First-principles data

Sr$_5$Mn$_4$CO$_{13}$ (#6) was studied in PBE+U, where its total magnetic moment per atom equals 0.7 Bohr magnetons per atom.
When unstrained FeCr2O4 (spinel, Fd-3m) is measured, the saturation moment per atom is 0.12 μB (4 K). Within PBEsol, chromite (FeCr$_2$O$_4$) ((001) plane strained biaxially by +1%) is found to have a total magnetic moment per atom of 0.3 Bohr magnetons per atom.